Computed values

brookite TiO2(100) (Pbca, free-standing slab, 6 cation layers), top and bottom surfaces each with 1 HF added per 28 Å², Miller indices of the 9.2 × 5.4 × 5.1 Å cell | LDA on r2SCAN+rVV10 geometries (remark: not checked against measurements; these methods wrongly put other TiO2 phases below rutile) | energy relative to the bulk rutile (P42/mnm) phase and free HF at 0 K 10.8 meV per cation | energy of the crystal that it was cut from relative to the bulk rutile (P42/mnm) phase -31.7 meV per cation